Computed values

- ZnGaN2 [P3m1, trigonal]: DFT (r2SCAN) theoretical density 5.54 g/cm3, energy relative to competing phases 40 meV atom⁻¹, cohesive energy (E_coh) 3.77 eV per atom, total DOS at the Fermi energy 0.05 per eV per atom
- AgTaSb2Te6 [P-1, triclinic], without spin polarization: r2SCAN+rVV10 theoretical density 7.30 g/cm3, cohesive energy (E_coh) 3.38 eV per atom, total DOS at the Fermi energy 0.318 per eV per atom